Simulation summary

We ran HISS on oxygen vacancy in amorphous indium–gallium oxide (In:Ga atomic ratio 2:1) (independent structural model 4 with 180 atoms) (remark: a learned potential made the glass; not checked against measurements; the highest saddle's energy is only estimated) and found that its E_m (long-range, from the deepest site), q = +2 is 1.43 eV.

When the recoil ejection of F from the surface of MgO(100), initially bare, with O swapped for 2 F at 0.7 nm⁻² (F sitting 1.86 Å below the top atom, 5-fold coordinated to substrate Mg, one run after a 15.3 eV kick straight out along the normal, lateral cell area 1.41 nm², 0 K) is calculated with r2SCAN molecular dynamics, the atomic-sphere-projected spin magnetic moment of the fluorine at 40.03 fs into the trajectory is 0.00 μ_B, the atomic-sphere-projected spin magnetic moment of the fluorine at 48.05 fs into the trajectory is 0.00 μ_B and the atomic-sphere-projected spin magnetic moment of the fluorine at 57.7 fs into the trajectory is 0.20 μ_B.

When the reaction ZrCp(NMe2)3 → Zr(C5H5)(NMe2)2* + NMe2* (dissociative adsorption) on Si(100)-p(2×2) buckled-dimer surface, adsorbate-free (slab area 1.18 nm² per cell) is calculated with RPBE//r2SCAN+rVV10 (remark: r2SCAN+rVV10 missed its lab check on barriers; crowded by its periodic images), the intrinsic activation energy (adsorbed state to transition state) is 0.47 eV, the transition state energy E_TS referenced to the non-interacting reactants is -0.29 eV and the reverse activation barrier E_a,r is 0.63 eV.

We ran LDA on r2SCAN+rVV10 geometries on a free-standing (101) film of 8 cation layers cut from polar orthorhombic (Pca21) Hf0.5Zr0.5O2 (polar axis c, Hf and Zr in alternate planes, 1×2 cell, with 1 × (O²⁻ added on the positive face and O²⁻ taken off on the negative face) per 74 Å² cell) (remark: not checked against measurements) and found that its surface energy σ (mean of both faces) is 1.95 J/m^2, its energy measured from that of the bulk P21/c monoclinic structure is 602.0 meV per cation, its parent-crystal ΔE vs. bulk monoclinic (P21/c) is 43.3 meV per cation and its vacuum-level shift on going from the negatively to the positively polarised face is 0.61 eV.

We ran PBE0-D3(BJ)/SMD//B3LYP-D4 on the breaking of the Si-O bond in a cluster model of SiO₂, Si(OH)₂F-OSiH₃, on reaction with H₃PO₄ in the aqueous phase (1 extra explicit H2O, 1 M etchant, associative mechanism) (remark: this method missed its lab check) and found that its free energy of activation ΔG_act (25 °C, max. rise from reactants or any prior minimum) is 55.4 kJ/mol and its lg(k/s⁻¹) per bond from Eyring theory at 25 °C and c(etchant) = 1 mol/L is 3.1.

When a Zr atom (in C9H17N2O3Zr; bonded to 2 N and 3 C, and to O of the surface) of the adsorbed product of the step O-Zr(C5H5)(NMe2)2* + O3 → O-Zr(NMe2)2(C5H5O3)* (earlier: ZrCp(NMe2)3 binds at O-H and loses NMe2 as HNMe2) on α-cristobalite SiO₂(101) with 4.9 Q³ silanols/nm² (surface concentration Γ = 0.61 nm⁻²) is calculated with PBEsol ΔSCF on r2SCAN+rVV10 geometries (remark: not checked against measurements; the product may have lower forms; less sure for a transition metal in a compound), the Zr 3d5/2 core-level shift (CLS) vs. gas-phase CpZr(NMe2)3 Zr bonded to 3 N and 5 C is 0.66 eV.

When ZnEt2 adsorbed on GaN(0001), with three F for every four top Ga atoms (0.95 intact molecules per nm²) is calculated with HSE06-D3//r2SCAN+rVV10 (remark: not checked against measurements; the slab has an unscreened polarization field; at best metastable, as a reacted form is lower in r2SCAN+rVV10; a bond of the surface opens), the adsorption energy (negative if bound) is -2.55 eV.

We ran transition-state theory on HSE06-D3(BJ)//r2SCAN+rVV10 on the reaction NH3(g) + C2H5* → NH2* + C2H6(g) (exchange with a surface group; the molecule's H atom bonds to the surface group's C atom, and the rest of the molecule stays on the surface) at a surface In atom on otherwise clean InN(11-20) (a neighbouring N bears H, 1.40 nm² cell) (remark: not checked against measurements; the barrier may be largely the molecule's release from another site) and found that its log10(rate/s⁻¹) per free site from the gas at 1 Torr, 550 °C is 1.2, its log10(rate/s⁻¹) per free site from the gas at 1 Torr, 700 °C is 1.4, its base-10 logarithm of the rate constant (s⁻¹) at 400 °C, with the adsorbed state as the initial state is 0.2, its base-10 logarithm of the rate constant (s⁻¹) at 550 °C, with the adsorbed state as the initial state is 2.6 and its base-10 logarithm of the rate constant (s⁻¹) at 700 °C, with the adsorbed state as the initial state is 4.3.

When SiH₂I₂* dissociation into SiH₂I* and I* on Si-terminated NiSi₂(111) with 8.7 preadsorbed Cl atoms per nm² (cell cross-section 1.15 nm^2) is calculated with harmonic transition-state theory on RPBE//rev-vdW-DF2 (remark: the surface itself rearranges; the layer rearranges into a higher form than its reference, and a lower one may exist; an adsorbed state may be short-lived; the barrier may be too high, as the path starts above the reactants' lowest state), the log10 of the reverse reaction rate per site in s⁻¹ at unit coverages and 300 °C is 3.9.

We ran rev-vdW-DF2 on Al(CH₃)₂ on NiAl(110) with mixed Al/Ni termination and a Me-amd precoverage of 3.0 per nm² (1.64 nm² cell, Me-amd: N,N'-dimethylacetamidinate) (remark: this method missed its lab check on clean surfaces; the clean surface's cell may differ in width) and found that its change in adsorbate binding energy from the clean surface (positive = weakened, negative = strengthened) is 0.43 eV.

When a Si dangling bond (backed by two O and one Si) with added NH2 near the interface of SiO2 on Si(001) (model 2) (0.9 Å into the amorphous SiO2 from interface 1) is calculated with HISS (remark: one site in one model; the defect moves or rebonds away from this site; the site was built around H, so may be tight; a lower structure may be missing; its depth differs with its charge; not checked against measurements), the NH₂ binding energy (positive = bound), free-radical reference, Fermi level at the top of the Si valence band is 2.46 eV, the passivation energy relative to a free NH₂ radical (positive for binding), mid-gap Fermi level in Si is 3.16 eV and the ΔE_b (positive if bound) vs. free •NH₂, E_F = E_c of Si is 3.87 eV.

When La diffusion via vacancies in Pd₂Si [P-62m] (substitutional on the Pd site, paired with a Pd vacancy, chemical potentials limited by the elemental phases or spontaneous vacancy formation, competing compounds neglected) is calculated with PBEsol on r2SCAN geometries (remark: the same calculation in r2SCAN missed its lab check; the whole cell distorts, so it may depend on the cell's size; diffusion in real samples may be far faster), the E_a for diffusion, equilibrium c_v, Pd-rich is 2.61 eV and the E_a for diffusion, equilibrium c_v, Si-rich is 1.46 eV.

We ran PBE0-D3(BJ)//ωB97X-D3(BJ) on the gas-phase DEA channel LaCl₂(NiPr₂) + e⁻ → LaCl₂⁻ + NiPr₂ (remark: not checked against measurements) and found that its thermodynamic energy threshold E_thr at 0 K is 2.54 eV.

We ran HSE06 on r2SCAN geometries on a Zn atom (bonded to 4 O; 2.33 Å from the defect) at interstitial H (charge -1; as a hydroxyl; nearest metals Zn at 2.1 Å, Zn at 2.3 Å, Zn at 2.4 Å, In at 2.5 Å and In at 2.7 Å) in amorphous indium gallium zinc oxide with an atomic ratio of In:Ga:Zn = 2:1:3 (remark: such values missed their lab check; a learned potential made the glass; the structure isn't a minimum in HSE06; metals trap two of the electrons, and in HSE06 such forms are almost never as stable as charge +1; includes a lasting rearrangement of the glass) and found that its C_Q(⁶⁷Zn) is 28.2 MHz.

When a suspended (112)-oriented film, 0.66 nm in thickness, of NbP [I4₁md] (6 atomic planes, different top and bottom terminations (top: Nb), ordered array of 3.4 O adatoms per nm² on the upper surface) is calculated with PBEsol on rescaled r2SCAN geometries (remark: this method missed its lab check on elements' work functions), the average work function of the top and bottom surfaces is 4.67 eV.

When Pb substitutional at the W site of freestanding single-layer 2H-WSe₂ is calculated with dielectric-dependent range-separated hybrid r2SCAN, the most positive stable charge state is 1 e and the minimum stable charge state is -2 e.